Calculated properties

PBE0-D3(BJ)//ωB97X-D3(BJ) predicts that the gas-phase ion-pair formation e⁻ + W(CO)(PH3) → W(PH3)⁻ (rearranged) + CO⁺ + e⁻ (remark: not checked against measurements) has a minimum energy thermochemically required for the reaction at 0 K of 13.95 eV.
ωB97M(2) with measured sublimation enthalpies predicts that the reaction 5/3 AlH3(N(CH3)3)(g) + MoCl5(g) → Mo(s) + 5/3 AlCl3(g) + 5/3 N(CH3)3(g) + 5/2 H2(g) (remark: the same calculation in ωB97M-V missed its lab check) has a 298 K reaction enthalpy of -5.56 eV.
PBEsol on HSE06 geometries predicts that v_In in cubic In₂O₃ (charge +2, spin 3/2, on the In site with 6 O at a mean 2.19 Å, about C2 symmetry, nucleus: In with 6 O at 2.13 to 2.20 Å, 2.17 Å from the atom with the most spin, mean of 2 alike) (remark: a lower, rearranged state exists; the state is in doubt; the ground state is unsure; not a gapped ground state in this method; the isotropic part lacks core polarization) has an isotropic hyperfine coupling constant a_iso for ¹¹⁵In of -39.9 MHz and a ¹¹⁵In anisotropic HF coupling A_aniso (A∥ = A_iso + 2A_aniso) of 0.31 MHz.
DD-RSH-CAM gives Al_Ge in diamond-cubic Ge [Fd3̄m] (remark: this method missed its lab check) a maximum stable charge state of 0.00 e and a minimum stable charge q_min of -1 e.
HSE06 ΔSCF on r²SCAN+rVV10 geometries predicts that a surface F atom (bonded to 2 Sn; 0.8 Å below the surface's top heavy atom; one of 6 alike) of fluorinated rutile SnO2(110), with 4.7 terminal F and 4.7 bridging F per nm² (remark: its lab check passed, but had no case like this) has a F 1s XPS binding energy on the vacuum scale with single-line experimental calibration of 693.47 eV.
scalar-relativistic PBE0 gives the fluorine–bismuth neutral-atom pair in isolation (lowest state identified, spin-unrestricted SCF) (remark: unlike r2SCAN's) a twice the total spin projection (2S_z) at 0.25 Å of 2 and a twice the total spin projection (2S_z) at 0.35 Å of 2.
r²SCAN with half a core hole gives an O atom (neighbours Zn at 2.00 Å (which has 4 O), Zn at 2.02 Å (4 O), In at 2.18 Å (5 O), In at 2.25 Å (6 O); 2.7 Å from the defect) at an O vacancy (charge 0; the missing O was bonded to 2 Ga and 1 Zn; nearest metals Ga at 1.4 Å, Ga at 1.7 Å, Zn at 2.0 Å, Zn at 3.0 Å and In at 3.2 Å) in a-InGaZnO (In:Ga:Zn = 2:1:2) (spectral broadening 1 eV, measured ZnO peak used as the energy calibration standard) (remark: such values missed their lab check; a learned potential made the glass) an O K-edge absorption onset at a cross section of 0.25 Mb of 531.72 eV, a center of gravity of the O K-edge absorption from 528 to 548 eV of 538.30 eV, an O K-edge NEXAFS peak position (1st of 3) of 533.6 eV, a hν at the 2nd of 3 O K-edge absorption maxima of 537.8 eV and an energy of the 3rd of 3 peaks in the O K-edge XAS spectrum of 545.7 eV.
LDA on r²SCAN+rVV10 geometries predicts that a free-standing (112) film of 8 cation layers cut from tetragonal (P42/nmc) ZrO2 (indexed on a 3.6 × 3.6 × 5.2 Å cell, with 3 HCl taken up on each face per 37 Å² cell) (remark: not checked against measurements; it may have no barrier to the lower form; only metastable) has a γ_surf (mean of both faces, relative to the crystal and free HCl at 0 K) of -0.67 J m⁻², a ΔE vs. bulk m-phase (P21/c) and free HCl at 0 K of -138.4 meV per cation and a ΔE_ads per HCl vs. the bare slab (exothermic if negative) of -1.898 eV.
PBEsol with a finer k-mesh on r²SCAN+rVV10 geometries gives a wurtzite Al₀.₆₇Sc₀.₃₃N(0001) film sandwiched between N-terminated NbN(111) electrodes under short-circuit conditions (8 cation layers, ordered alloy whose minority cations form zigzag chains, rocksalt NbN pseudomorphic to the film, single ferroelectric domain, abrupt junctions) (remark: the same calculation in HSE06 missed its lab check; the electrode is strained by up to 5.0%; an electrode reconstructed) a conduction-band offset from the electrode Fermi level (P away from the interface) of 1.39 eV, an EC − EF at the interface that the polarisation points towards of 1.27 eV, a hole barrier Φh at the interface with negative bound polarization charge of 1.46 eV and a φBp at the interface where P points from the film into the electrode of 1.57 eV.
r²SCAN+rVV10 gives the polar Pca2₁ phase of Hf₀.₅Zr₀.₅O₂ with 6.25 cat.% Ga and 6.25 cat.% Ta (fully relaxed, one Hf₁₄Zr₁₄Ga₂Ta₂O₆₄ special quasirandom structure (SQS), single-domain, x_1 along the long axis and x_3 along P, with P referenced to fluorite) (remark: not checked against measurements) an elastic modulus C44 of 85 GPa, an elastic modulus C55 of 83 GPa and an elastic modulus C66 of 120 GPa.
binary-encounter-Bethe (BEB) theory on Hartree-Fock orbitals with an ωB97M-V threshold predicts that gaseous Ru(CO)3(PH3) (name: tricarbonyl(phosphine)ruthenium) (remark: not checked against measurements; Hartree-Fock's electronic state may differ from DFT's) has a maximum total EI cross section of 17.7 Å² and an electron energy at the ionization cross section maximum of 82 eV.
HSE06 on r²SCAN geometries predicts that an O atom (bonded to 3 Ga at 1.82 to 1.89 Å) in amorphous Ga2O3 (defect-free, quenched sample 4) (remark: such values missed their lab check; a learned potential made the glass) has a nuclear quadrupole coupling constant C_Q of ¹⁷O of 5.24 MHz.